Simulation summary

* HfZrBi2Br2, isolated sheet, in-plane strain: +1%, biaxial: r²SCAN work function 4.37 eV
* TaMoS4, isolated sheet: r²SCAN work function 6.09 eV
* AgGaSeTe, isolated sheet: rSCAN (remark: doubtful) work function 5.74 eV
* Ti2Te3S, isolated sheet, in-plane strain: +1.5%, biaxial: WC work function 5.15 eV
* GeSc2SeTe3, isolated sheet: GGA-PBEsol (remark: doubtful) work function 4.81 eV
* GeTe2, isolated sheet: PBE+SOC (remark: doubtful) work function 4.28 eV
* HfSnSe2S2, sheet, +1.6% uniaxial strain in its plane, at right angles to a shortest lattice vector, other dimensions held: GGA-PBE (remark: doubtful) work function 6.03 eV
* TaSnS4, isolated sheet: GGA-PBEsol work function 5.51 eV
* NbS2, isolated sheet, in-plane strain: +3%, biaxial: GGA-PBEsol work function 6.18 eV
* TaInPCl, isolated sheet, in-plane strain: +3%, biaxial: rSCAN (remark: doubtful) work function 4.33 eV
* WMo3O12, isolated sheet: rev-vdW-DF2 (remark: doubtful) work function 8.20 eV
* Si, isolated sheet: SCAN (remark: doubtful) work function 4.67 eV